DFT results

crystal; space group; system; theory; isomer shift against Ir metal (Ir) [mm/s]
LaIrAl2; Cmcm; 193Ir Mössbauer spectrum; r2SCAN; 1.23
tetragonal Sc3Ir2In; #123; 193Ir Mössbauer parameters; r2SCAN; 1.39
orthorhombic CaIrAl; #57; 193Ir Mössbauer parameters; r2SCAN; 1.08
cubic Ta4Ir2N; #227; 193Ir Mössbauer parameters; r2SCAN; 1.58
monoclinic La2Ir2Ga; #15; 193Ir Mössbauer parameters; r2SCAN; 1.46
monoclinic Zr2IrGa3; #8; 193Ir Mössbauer parameters; r2SCAN; 0.57
Th3Ir2Ge4; C2/m; 193Ir Mössbauer spectrum; r2SCAN; 0.71
Y2Ir3Ge; P63/mmc; 193Ir Mössbauer spectrum; r2SCAN; 0.40